Computed values

With the study of adsorption in HSE06+D4 (starting from r²SCAN's structures), we obtain for the (001) surface of triclinic NaLiBi₂O₆ (space group P1̄) (slab: large) an adsorption energy E_ads of OH calculated using HSE06 with the D4 dispersion correction of 2.48 eV.